Simulation summary

[r²SCAN's bands fitted to HSE06's (with spin-orbit coupling)] InAl2P3 (Cc): band gap of the bands used, in HSE06 with spin-orbit coupling = 2.29 eV
[r²SCAN's bands fitted to HSE06's (with spin-orbit coupling)] 4H-zinc sulphide: band gap of the bands used, in HSE06 with spin-orbit coupling = 3.29 eV
[r²SCAN's bands fitted to HSE06's (with spin-orbit coupling)] Mg2ZnS3 (Cmc21), temperature: 600, bands: hse06, carriers: holes, doping: 19: band gap of the bands used, in HSE06 with spin-orbit coupling = 4.22 eV
[r²SCAN's bands fitted to HSE06's (with spin-orbit coupling)] SrW2O6 (C2/m): band gap of the bands used, in HSE06 with spin-orbit coupling = 2.55 eV
[r²SCAN's bands fitted to HSE06's (with spin-orbit coupling)] BaMg2S3 (Immm): band gap of the bands used, in HSE06 with spin-orbit coupling = 2.92 eV
[r²SCAN's bands fitted to HSE06's (with spin-orbit coupling)] SrGeOSe2 (P212121): band gap of the bands used, in HSE06 with spin-orbit coupling = 3.35 eV
[r²SCAN's bands fitted to HSE06's (with spin-orbit coupling)] Rb2ZnSnTe4 (I-42m): band gap of the bands used, in HSE06 with spin-orbit coupling = 1.19 eV
[r²SCAN's bands fitted to HSE06's (with spin-orbit coupling)] ordered Ge0.125Si0.875 (P-43m): band gap of the bands used, in HSE06 with spin-orbit coupling = 0.93 eV
[r²SCAN's bands fitted to HSE06's (with spin-orbit coupling)] potassium hydride (KH) (Fm-3m): band gap of the bands used, in HSE06 with spin-orbit coupling = 4.50 eV
[r²SCAN's bands fitted to HSE06's (with spin-orbit coupling)] CuGaGeTe4 (I-4): band gap of the bands used, in HSE06 with spin-orbit coupling = 0.65 eV
[r²SCAN's bands fitted to HSE06's (with spin-orbit coupling)] chalcopyrite AGSe: band gap of the bands used, in HSE06 with spin-orbit coupling = 1.35 eV
[r²SCAN's bands fitted to HSE06's (with spin-orbit coupling)] double perovskite barium zinc tungstate: band gap of the bands used, in HSE06 with spin-orbit coupling = 4.46 eV